Computed values

Calculations on ordered Hf0.25Zr0.75O2 (P-4m2, No. 115) (+0.75% biaxial strain in the (100) plane) with PET-OMat-S (machine-learned potential) yield an elastic strain energy of 1.022 meV atom⁻¹ and a ⟨σ∥⟩ (tension positive) of 1.871 GPa.
Calculations on Sb2GeO5 (Cmc21, No. 36) (+2.25% shear strain between [100] and [001]) with DFT (PBEsol) yield an elastic strain energy of 0.247 meV atom⁻¹ and a shear stress component of 0.259 GPa.